{"formula": "cubic Co3Si7", "sg": "Im-3m, cubic", "xc": "GFN1-xTB (tight binding)", "shear modulus (Hill average) [GPa]": 10.96, "Young's modulus (Hill average) [GPa]": 32.08, "elastic constant C11 [GPa]": 213.3, "elastic constant C12 [GPa]": 117.4, "elastic constant C44 [GPa]": 1.23, "Poisson's ratio (Hill average)": 0.464}
{"formula": "Mg6STe5", "sg": "C2/m", "xc": "DFT (r2SCAN)", "shear modulus (Hill average) [GPa]": 35.79, "Young's modulus (Hill average) [GPa]": 87.69, "Poisson's ratio (Hill average)": 0.225, "longitudinal speed of sound in a polycrystal [km/s]": 4.704, "transverse speed of sound in a polycrystal [km/s]": 2.802, "elastic Debye temperature [K]": 316.8}
{"formula": "monoclinic AlAs5Ga3In3P2", "sg": "Cm, monoclinic", "xc": "DFT-PBEsol", "shear modulus (Hill average) [GPa]": 36.27, "Young's modulus (Hill average) [GPa]": 92.02, "highest zone-centre vibration of the computed cell [cm⁻¹]": 411.3, "energy of mixing from In3Al4P2As5 and In3Ga4P2As5 in the Cm structure [meV/atom]": 0.456, "Poisson's ratio (Hill average)": 0.269, "Vickers hardness (empirical estimate) [GPa]": 5.477}
{"formula": "monoclinic AlMg2NaS3Se", "sg": "Cm, monoclinic", "xc": "DFT-PBEsol", "shear modulus (Hill average) [GPa]": 13.05, "Young's modulus (Hill average) [GPa]": 35.55, "Poisson's ratio (Hill average)": 0.362, "longitudinal speed of sound in a polycrystal [km/s]": 4.980, "transverse speed of sound in a polycrystal [km/s]": 2.314, "elastic Debye temperature [K]": 271.6}
{"formula": "trigonal Bi8Ni3PdPt4", "sg": "P-3m1, trigonal", "xc": "PET-OMat-S (machine-learned potential)", "shear modulus (Hill average) [GPa]": 27.96, "Young's modulus (Hill average) [GPa]": 76.26, "elastic constant C11 [GPa]": 123.2, "elastic constant C12 [GPa]": 77.56, "elastic constant C13 [GPa]": 72.24, "elastic constant C33 [GPa]": 151.2}
{"formula": "tetragonal AlZn3Zr4", "sg": "P4/mmm, tetragonal", "xc": "SevenNet-l3i5 (machine-learned potential)", "shear modulus (Hill average) [GPa]": 28.86, "Young's modulus (Hill average) [GPa]": 79.33, "elastic constant C11 [GPa]": 124.7, "elastic constant C12 [GPa]": 100.4, "elastic constant C13 [GPa]": 98.58, "elastic constant C33 [GPa]": 109.1}
{"formula": "tetragonal BFe2SiY", "sg": "I4mm, tetragonal", "xc": "PET-OMat-S (machine-learned potential)", "shear modulus (Hill average) [GPa]": 67.55, "Young's modulus (Hill average) [GPa]": 170.8, "elastic constant C11 [GPa]": 214.5, "elastic constant C12 [GPa]": 67.01, "elastic constant C13 [GPa]": 103.1, "elastic constant C33 [GPa]": 130.1}
{"formula": "Zr6Zn5In", "sg": "Immm", "xc": "SevenNet-l3i5 (machine-learned potential)", "shear modulus (Hill average) [GPa]": 28.91, "Young's modulus (Hill average) [GPa]": 79.43, "Poisson's ratio (Hill average)": 0.374, "longitudinal speed of sound in a polycrystal [km/s]": 4.494, "transverse speed of sound in a polycrystal [km/s]": 2.018, "elastic Debye temperature [K]": 252.7}
{"formula": "tetragonal AuEr2Ru3Sn2", "sg": "P-4m2, tetragonal", "xc": "PET-OMat-S (machine-learned potential)", "shear modulus (Hill average) [GPa]": 46.56, "Young's modulus (Hill average) [GPa]": 125.2, "highest zone-centre vibration of the computed cell [cm⁻¹]": 187.5, "energy of mixing from ErAu2Sn and ErRu2Sn in the Fm-3m structure [meV/atom]": 42.28, "Poisson's ratio (Hill average)": 0.345, "longitudinal speed of sound in a polycrystal [km/s]": 4.048}
{"formula": "half-Heusler ZrPdGe", "sg": "F-43m", "xc": "MACE-MPA-0+D3(BJ) (machine-learned potential)", "shear modulus (Hill average) [GPa]": 42.36, "Young's modulus (Hill average) [GPa]": 116.1, "elastic constant C11 [GPa]": 184.4, "elastic constant C12 [GPa]": 130.6, "elastic constant C44 [GPa]": 57.45, "Poisson's ratio (Hill average)": 0.370}
{"formula": "monoclinic Al2BiO6Y", "sg": "Cm, monoclinic", "xc": "SevenNet-0 (machine-learned potential)", "shear modulus (Hill average) [GPa]": 39.59, "Young's modulus (Hill average) [GPa]": 105.5, "highest zone-centre vibration of the computed cell [cm⁻¹]": 636.8, "Poisson's ratio (Hill average)": 0.333, "longitudinal speed of sound in a polycrystal [km/s]": 5.059, "transverse speed of sound in a polycrystal [km/s]": 2.531}
{"formula": "cubic CoMnRhTi", "sg": "F-43m, cubic", "xc": "MACE-MPA-0 (machine-learned potential)", "shear modulus (Hill average) [GPa]": 62.57, "Young's modulus (Hill average) [GPa]": 169.4, "elastic constant C11 [GPa]": 237.6, "elastic constant C12 [GPa]": 170.7, "elastic constant C44 [GPa]": 95.07, "Poisson's ratio (Hill average)": 0.354}